## wurtzite zinc(II) oxide (P6$_3$mc), point defect $\mathrm{Rh_{Zn}}$, neutral charge state, spin magnetic moment 3 μ$_B$
DFT-r2SCAN results
smallest eigenvalue of the on-site force-constant matrix of Rh: 8.0 eV/Å²
on-site force constant of Rh along the intermediate principal axis: 8.6 eV/Å²
largest eigenvalue of the on-site force-constant matrix of Rh: 8.6 eV/Å²

## rhombohedral ZnInGaO$_4$ (indium gallium zinc oxide) (R3m), point defect $\mathrm{Rh_{In}}$, ordered model, charge q = 0
DFT-r2SCAN results
smallest eigenvalue of the on-site force-constant matrix of Rh: 26.8 eV/Å²
on-site force constant of Rh along the intermediate principal axis: 30.6 eV/Å²
largest eigenvalue of the on-site force-constant matrix of Rh: 30.6 eV/Å²